DFT results

formula & space group & functional & result \\
\hline
ZrPd2P2 & P-3m1 & r²SCAN & density 7.34 g/cm³; energy above competing phases 25 meV/atom; cohesive energy 5.03 eV/atom; states at Fermi level 0.65 per eV per atom \\
La$_{36}$WMo$_5$O$_{72}$ & P$\bar{1}$ & r²SCAN & density 6.20 g/cm³; energy above competing phases 7 meV/atom; cohesive energy 6.80 eV/atom \\